DFT results

GaCo4Hf [F-43m] | r2SCAN meta-GGA | principal component of the electric field gradient at the hafnium site 0.00 ×10²¹ V/m² | principal component of the electric field gradient at the cobalt site -5.06 ×10²¹ V/m² | ηQ(Co) 0.00 | Co quadrupolar coupling magnitude 51.3 MHz | highest Co NQR frequency 11.0 MHz | principal component of the electric field gradient at the gallium site 0.00 ×10²¹ V/m²
PdMoHf2 [P4/mmm] | r2SCAN meta-GGA | principal component of the electric field gradient at the hafnium site 7.78 ×10²¹ V/m² | ηQ(Hf) 0.00 | Hf quadrupolar coupling magnitude 634 MHz | highest Hf NQR frequency 136 MHz | principal component of the electric field gradient at the molybdenum site 9.32 ×10²¹ V/m² | ηQ(Mo) 0.00
SrPaNbO6 [P-31c] | r2SCAN meta-GGA | principal component of the electric field gradient at the niobium site 3.57 ×10²¹ V/m² | ηQ(Nb) 0.00 | Nb quadrupolar coupling magnitude 27.6 MHz | highest Nb NQR frequency 4.60 MHz | principal component of the electric field gradient at the oxygen site 0.88 ×10²¹ V/m² | ηQ(O) 0.81
Tl2IrLiH6 [P-3m1] | r2SCAN meta-GGA | principal component of the electric field gradient at the lithium site -0.32 ×10²¹ V/m² | ηQ(Li) 0.00 | Li quadrupolar coupling magnitude 0.307 MHz | highest Li NQR frequency 0.154 MHz | principal component of the electric field gradient at the thallium site 9.66 ×10²¹ V/m² | ηQ(Tl) 0.00
Ga9Cu2Sr3 [Immm] | r2SCAN meta-GGA | principal component of the electric field gradient at the copper site -1.12 ×10²¹ V/m² | ηQ(Cu) 0.36 | Cu quadrupolar coupling magnitude 5.97 MHz | highest Cu NQR frequency 3.05 MHz
Cu6As [R-3m] | r2SCAN meta-GGA | principal component of the electric field gradient at the arsenic site 1.76 ×10²¹ V/m² | ηQ(As) 0.00 | As quadrupolar coupling magnitude 13.3 MHz | highest As NQR frequency 6.63 MHz
Ba4Cu6F19 [I23] | r2SCAN+U | principal component of the electric field gradient at the barium site 5.44 ×10²¹ V/m² | ηQ(Ba) 0.00 | Ba quadrupolar coupling magnitude 31.1 MHz | highest Ba NQR frequency 15.5 MHz | principal component of the electric field gradient at the copper site 21.6 ×10²¹ V/m² | ηQ(Cu) 0.26
Cs3(NH3)4F3 [I-43d] | r2SCAN meta-GGA | principal component of the electric field gradient at the fluorine site 0.68 ×10²¹ V/m² | ηQ(F) 0.00
Ga2Ti5Ge [I4/mcm] | r2SCAN meta-GGA | principal component of the electric field gradient at the gallium site -4.02 ×10²¹ V/m² | ηQ(Ga) 0.42 | Ga quadrupolar coupling magnitude 16.6 MHz | highest Ga NQR frequency 8.55 MHz | principal component of the electric field gradient at the germanium site 1.75 ×10²¹ V/m² | ηQ(Ge) 0.00
MgCoP2O7 [P-1] | r2SCAN+U | principal component of the electric field gradient at the magnesium site -1.07 ×10²¹ V/m² | ηQ(Mg) 0.60 | Mg quadrupolar coupling magnitude 5.13 MHz | highest Mg NQR frequency 1.45 MHz | principal component of the electric field gradient at the cobalt site -8.00 ×10²¹ V/m² | ηQ(Co) 0.90
U3Ba2S8 [C2/m] | r2SCAN+rVV10 | principal component of the electric field gradient at the barium site -5.16 ×10²¹ V/m² | ηQ(Ba) 0.05 | Ba quadrupolar coupling magnitude 29.4 MHz | highest Ba NQR frequency 14.7 MHz
InSc2Se4 [Cmcm] | r2SCAN meta-GGA | principal component of the electric field gradient at the scandium site -0.73 ×10²¹ V/m² | ηQ(Sc) 0.02 | Sc quadrupolar coupling magnitude 3.90 MHz | highest Sc NQR frequency 0.836 MHz | principal component of the electric field gradient at the indium site 12.8 ×10²¹ V/m² | ηQ(In) 0.08